Calculated properties

Crystal; Symmetry; Case; Method; Remark; Surface formation energy [J m⁻²]
AgCu(101) surface; P4/nmm, #129; 8.3 Å thick film; r2SCAN+D3(BJ); doubtful: it includes the strain energy of another functional's geometry; 1.74
cubic PdSe2(001) surface; -; 9.3 Å thick film; DFT (PBEsol); -; 0.35